Simulation summary

When a boron monovacancy next to a substitutional oxygen impurity at the nitrogen site in h-BN (at the measured lattice, charge 0, spin 1, about C2v symmetry, nucleus: B with 3 N at 1.44 to 1.45 Å, 3.7 Å from the atom with the most spin, mean of 2 alike, the higher in isotropic coupling's size of 2 such) is calculated with PBEsol on HSE06 geometries, the ¹¹B Fermi contact term A_iso is 4.84 MHz, the axial part b of the boron-11 hyperfine tensor (where A∥ = a + 2b) is 0.85 MHz, the nuclear quadrupole coupling constant of ¹¹B is 3.42 MHz and the net unpaired spin inside the atomic Voronoi polyhedron is 0.009 electrons.